Calculations on the band of the Si-C stretch of CH3 bonded to Si (one mode per cell) at the reacting site after the step SiHMe3 → SiMe3* + H* on bare Ru(0001) (1.0 nm² cell) with GGA-PBEsol (remark: not checked against measurements; the product may have lower forms) yield a surface-normal component of the infrared intensity per cell of 1.6 km/mol.
With r2SCAN+rVV10 on rev-vdW-DF2 geometries, we obtain for an ordered monolayer of the carboxylic acid C19H38O2 (R-COOH → RCOO* + H*, R = octadecyl, H* on a surface anion) on bare hexagonal La2O3(0001) (molecules packed at 4.99 per nm², 2 to a cell) (remark: this kind of calculation missed its lab check; such changes were mostly too negative; includes a rearrangement of the surface) a coating-induced work function change Δφ from the vacuum level shift under flat-band conditions of -0.30 eV.
With r2SCAN+rVV10, we obtain for WCl5 adsorbed on bare bixbyite In2O3(111) (coverage 0.56 per nm², reacted: split into WCl4 (on In and O) and Cl (on In), 1 W-Cl bond opened) (remark: not checked against measurements; other products may be lower) a ΔE_ads, reactive, from the gas phase (exothermic < 0) of -3.41 eV.
Calculations on the reaction NH3* + F* → NH2* + HF* on Ir(211) precovered with 12.8 F per nm² (1.09 nm² cell) with harmonic transition-state theory on rev-vdW-DF2 (remark: this method missed its lab check on clean surfaces' barriers; the layer rearranges into a higher form than its reference, and a lower one may exist) yield a log10 of the forward rate constant in s⁻¹ at 200 °C, per site at unit coverages of 0.6, a log10 of the forward rate constant in s⁻¹ at 300 °C, per site at unit coverages of 2.9 and a log10 of the forward rate constant in s⁻¹ at 400 °C, per site at unit coverages of 4.6.
Calculations on gaseous Ti(MeCp)H3 (name: trihydrido(methylcyclopentadienyl)titanium) with ωB97X-D3(BJ) yield a vibrational zero-point energy of 3.581 eV.
With PBEsol on rescaled r2SCAN geometries, we obtain for migration of the oxygen interstitial in diniobium nitride in P-31m (remark: not checked against measurements) a 3D migration energy barrier E_m without zero-point correction of 2.82 eV and an energy barrier to diffusion in 3D with zero-point vibrational energy from r2SCAN of 2.82 eV.
With ωB97M-V/SMD//B3LYP-D4, we obtain for the aqueous cleavage of the Sn-O bond of Sn(OH)3-OIn(OH)2(H2O) (a cluster model of an oxide of In, Ga, Zn or Sn, such as IGZO or ITO) by water (neat H₂O, hydrolytic route, 3 added explicit H₂O) (remark: this method missed its lab check; includes the metal's uptake of water; the metal may hold too few waters; forms with a further bridge, which can be much lower, were left out) a relative electronic energy of the Sn–O cleavage transition state (separated reactants as zero) of -107.8 kJ mol⁻¹ and a ΔE_el(separated reactants → product complex) of -118.3 kJ mol⁻¹.
Calculations on a pair made of carbon on the oxygen site and titanium on the hafnium site in ordered Hf0.5Zr0.5O2 in Pc (polar orthorhombic phase, Hf and Zr in alternate (001) planes, charge -1, spin 1/2, on the O site with 2 Hf and 1 Zr at a mean 2.11 Å, about C1 symmetry, nucleus: Hf with 6 O at 2.04 to 2.27 Å and 1 C at 2.25 Å, 2.25 Å from the atom with the most spin) with PBEsol on HSE06 geometries (remark: this charge is never the stable one) yield an atomic spin population (Voronoi partitioning) of 0.007 electrons.
With optB86b-vdW on r2SCAN geometries, we obtain for Ge on Si's site in WSi2 in I4/mmm (rich limits set by the pure elements or spontaneous vacancies, ignoring other compounds) (remark: not checked against measurements; may not be converged with the cell's size) a solution energy of Ge under W-rich conditions, relative to bulk Ge of 0.23 eV and a solution energy of Ge under Si-rich conditions, relative to bulk Ge of 0.69 eV.
Calculations on a pair made of calcium on the aluminum site and zinc on the aluminum site in aluminum nitride (charge 0, spin 1, about C1 symmetry, nucleus: Zn with 4 N at 1.98 to 2.04 Å, part of the defect, 3.96 Å from the atom with the most spin) with DD-PBE0 on HSE06 geometries yield a quadrupole coupling constant of ⁶⁷Zn of 22.2 MHz and an atomic spin population (Voronoi partitioning) of 0.024 electrons.
Calculations on an N atom (bonded to 2 C and Ge; N-C 1.44 to 1.45 Å, N-Ge 1.82 Å; one of 2 alike) of intact adsorbed Ge(NMe2)4 on bare Cu(111) slab (adsorbed at an areal density of 1.14/nm²) with r2SCAN on r2SCAN+rVV10 geometries (remark: the hole is probably overscreened in this small cell) yield a Bader atomic charge q(N) in the core-hole final state, hole charge counted of -1.21 e and an increase in the adsorbate's Bader electron population with the core hole (an overestimate of the charge transfer) of 0.46.
Calculations on the band of the bend of CH bonded to two C and Hf (mixed with the C-C stretch of CH bonded to two C and Hf; the 3rd highest in wavenumber of 7 such; 3 modes per cell) at the reacting site after the step O-H* + Hf(MeCp)2Me(OMe) → O-Hf(MeCp)Me(OMe)* + MeCpH on (101) surface of α-cristobalite SiO2 with 4.9 Q³ silanols/nm² (1.6 nm² per periodic cell) with GGA-PBEsol (remark: not checked against measurements; the product may have lower forms) yield a surface-normal component of the infrared intensity per cell of 2.8 km/mol.
With HSE06 on r2SCAN geometries, we obtain for a Ga atom (bonded to 4 O; 2.75 Å from the defect) at interstitial H (charge +1; as a hydroxyl; nearest metals Zn at 2.3 Å, Ga at 2.4 Å, Zn at 2.5 Å, Ga at 2.7 Å and Ga at 3.2 Å) in a-GaZnO (Ga:Zn = 2:1) (remark: such values missed their lab check; a learned potential made the glass; includes a lasting rearrangement of the glass) a NQCC C_Q for Ga-71 of -17.9 MHz.
With rev-vdW-DF2, we obtain for the HfSi(210) surface reaction SiHF2* → SiHF* + F* (Si-terminated slab, cell edges b < c < a) a d(F–Si) at the transition state for the bond being cleaved of 2.39 Å, a magnitude of the imaginary frequency at the transition state in the rigid-slab approximation of 142 1/cm, a q_Bader(ads) at the TS of -0.94 e and a zero-point energy contribution to the forward activation barrier of -0.04 eV.
With rev-vdW-DF2, we obtain for the splitting of adsorbed MoCl3 into adsorbed MoCl2 and one chlorine adatom on Si-terminated Mo3Si(110) with silicon predeposited at an areal density of 17.7 atoms/nm² (slab cell with a surface area of 1.35 nm²) (remark: this method missed its lab check on clean surfaces' barriers; the surface itself rearranges; the search may have missed a lower arrangement of the layer; the clean surface's value is doubtful) a ΔE_TS relative to the clean surface (gas-phase reference for both) of 0.38 eV.
With r2SCAN+rVV10, we obtain for a surface O atom (bonded to 3 Zr, and to Zn of the adsorbate; 0.3 Å below the adsorbate-free surface's top heavy atom) beside the adsorbed product of the step ZnEt* → Zn* + Et* (earlier: ZnEt2 dissociates at its bond to Et) on bare (-111) surface of monoclinic ZrO2 (adsorbed at an areal density of 0.75/nm²) (remark: the product may have lower forms) a shortest O–Zr bond of 2.15 Å, an O-Zr bond length (max) of 2.35 Å and a bond length between surface O and adsorbate Zn of 2.12 Å.
With rev-vdW-DF2, we obtain for adsorbed H atom on Cl-precovered Rh(211), Cl precoverage 5.6 × 10¹⁴ cm⁻² (slab cell with a surface area of 1.07 nm²) (remark: this method missed its lab check on clean surfaces) a formation energy with H2(g) as the reference state of -0.38 eV and a ΔE_ads relative to the clean surface (positive = weaker adsorption) of 0.18 eV.
With GGA-PBEsol, we obtain for substitutional W on Cu sites at the θ-CuAl2 (112)[1-10] symmetric tilt boundary (boundary loaded with 1.21 solute atoms per nm²) (remark: not checked against measurements; may include another fault beside the boundary; a lower structure may exist) an E_seg at the most stable site vs. the same site type in bulk CuAl2 (negative if bound) of -0.85 eV.
With GGA-PBEsol, we obtain for barium stannate in Pm-3m (cubic perovskite, uniaxial tensile stress along [111], all other stress components zero) (remark: past the first instability in r2SCAN) a Cauchy stress at 27.5% tensile strain of 33.8 GPa, a Cauchy stress at 30% tensile strain of 34.8 GPa, a Cauchy stress at 32.5% tensile strain of 35.2 GPa, a Cauchy stress at 35% tensile strain of 34.8 GPa and a Cauchy stress at 37.5% tensile strain of 34.0 GPa.
Calculations on Al(C2H5)3 adsorbed on Al-terminated Al3Ta(110) precovered with 8.6 CH3O per nm² (1.4 nm² cell) with rev-vdW-DF2 (remark: the layer has a lower arrangement that the search missed) yield an Al-C bond length of the adsorbed species of 1.98 Å and an adsorbate C–C bond length of 1.54 Å.
Calculations on an O atom (bonded to 3 Ga; 3.15 Å from the defect) at interstitial H (charge -1; as a hydroxyl; nearest metals Ga at 2.4 Å, Ga at 2.4 Å, Ga at 2.5 Å, Ga at 3.0 Å and Ga at 3.2 Å) in amorphous Ga2O3 with r²SCAN (remark: such values missed their lab check; a learned potential made the glass; metals trap two of the electrons) yield a nuclear quadrupole coupling constant C_Q of ¹⁷O of 6.04 MHz and an electric-field-gradient (EFG) asymmetry η of 0.56.
Calculations on the reaction Ta(N(CH3)2)5(NH)* → Ta(HN(CH3)2)(N(CH3)2)4N* on N-terminated ε-TaN(10-11) with harmonic transition-state theory on rev-vdW-DF2 (remark: this method missed its lab check on barriers; only an estimate, as no saddle converged) yield a log10 of the rate constant of the forward reaction in s⁻¹ at 200 °C of 2.5, a log10 of the rate constant of the forward reaction in s⁻¹ at 300 °C of 4.6, a log10 of the rate constant of the forward reaction in s⁻¹ at 400 °C of 6.1 and a log₁₀ of the backward rate constant k_b (s⁻¹) at 300 °C of 3.1.
With r2SCAN+rVV10//rev-vdW-DF2, we obtain for c-C(CH3)(NCH3)N(CH3)Si/Co(0001) (remark: the same calculation in rev-vdW-DF2 missed its lab check) an energy of formation from CH4(g), NH3(g), SiH4(g) and H2(g) of 3.86 eV.
Calculations on P on N's site next to interstitial F in wurtzite GaN in P63mc (charge +3, C1 symmetry, atom: the defect's P, with 2 N and 5 Ga as neighbours) with r²SCAN (remark: the structure may be metastable in r2SCAN) yield a single-atom spring constant k_max along the stiffest direction with all other atoms clamped of 30.4 eV/Å², a second-largest eigenvalue of the single-atom Hessian (all other atoms frozen) of 26.1 eV/Å² and a lowest eigenvalue of the single-atom Hessian (all other atoms frozen) of 20.5 eV/Å².
Calculations on the reaction Pd* + 2 Cl* + HI(g) → Pd vacancy + PdClI(g) + HCl(g) at a top Pd atom (originally bonded to 4 Cl) on α-PdCl2(110) (1.55 nm² cell) with r2SCAN+rVV10 (remark: this method missed its lab check on which materials etch; another spin state is close in energy) yield a total reaction energy per atom removed of 4.65 eV.
With ωB97M-V//r2SCAN+rVV10, we obtain for the reaction Li* + F* + en(g) → Li vacancy + LiF(en)(g) (en = ethylenediamine) at a top Li atom (originally bonded to 5 F) on LiF(100) (1.18 nm² cell) (remark: not checked against measurements) a total reaction energy per atom removed of 2.71 eV.
Calculations on rhodium on the molybdenum site in molybdenum disilicide in I4/mmm with r²SCAN (remark: not checked against measurements; may not be converged with the cell's size) yield a defect formation energy of dissolved Rh, chemical potentials fixed by bulk Rh and bulk Mo of 1.14 eV.
With HSE, we obtain for Pt on Mg's site in Mg3CdTe4 in P-43m (an ordered alloy) (remark: spin-orbit coupling matters here, and is left out; less sure for a partly filled d or f shell; the host's gap may be too narrow) a (0/+1) charge transition level above the VBM of 0.55 eV, a (0/+1) charge transition level below the CBM of 2.20 eV, a (−1/0) charge transition level above the VBM of 1.54 eV and a (−1/0) charge transition level below the CBM of 1.21 eV.
Calculations on the aqueous oxidation of the Si-C bond in Si(OH)F2-CH2SiH3, a cluster model of SiC or SiCO, by the HO2⁻ anion (3 extra explicit H2O, [etchant] = 1 M, multistep oxidation pathway) with PBE0-D3(BJ)/SMD//B3LYP-D4 (remark: this method missed its lab check) yield a ΔG_RC relative to isolated reactants (T = 25 °C) of -26.1 kJ mol⁻¹, a Gibbs free energy of the first transition state (Si-O bond formation) relative to the separated reactants at 25 °C of 18.3 kJ mol⁻¹, a Gibbs free energy of the intermediate (adduct) relative to the separated reactants at 25 °C of -14.1 kJ mol⁻¹, a Gibbs energy of the second transition state relative to the separated reactants (C-O forms, Si-C breaks and O-O breaks, 25 °C) of 72.4 kJ/mol and a relative Gibbs energy of the post-reaction complex (25 °C, separated reactants as zero) of -333.7 kJ mol⁻¹.
Calculations on an O atom (bonded to 2 In and 1 Zn; to 3 In and 1 Zn without the defect; 2.62 Å from the defect) at an O vacancy holding one H (charge -1; as H on metal; the missing O was bonded to 3 In and 1 Zn; nearest metals Zn at 1.8 Å, In at 1.9 Å, Zn at 2.0 Å, In at 2.8 Å and In at 3.7 Å) in a-InZnO (In:Zn = 1:3) with r²SCAN (remark: not checked against measurements; a learned potential made the glass; it may ionize in a larger cell; metals trap two of the electrons, and in HSE06 such forms are almost never as stable as charge +1; includes a lasting rearrangement of the glass; without the cell's charged background, about 0.2 eV higher per unit of positive charge; with the core hole its sign may differ) yield an initial-state O 1s binding energy relative to the average for oxygen in the defect-free film of -0.31 eV and a change in the atom's initial-state O 1s binding energy on introducing the defect of -0.40 eV.
With PBEsol on r2SCAN geometries, we obtain for manganese diffusing by the vacancy mechanism in hafnium carbide in Fm-3m (on the C sublattice, in a pair with one C vacancy) (remark: not checked against measurements) a solute–vacancy binding enthalpy at 0 K (positive when the pair is bound) of 0.29 eV.
With rev-vdW-DF2, we obtain for Ag in place of one Mo atom 3.0 Å below the Mo(100) surface (remark: this method missed its lab check on pure metals) a substitution energy of Ag for Mo relative to bulk Ag and bulk Mo of 1.89 eV and an energy of segregation from the corresponding site 4.6 Å deep to this site (negative if favorable) of -0.11 eV.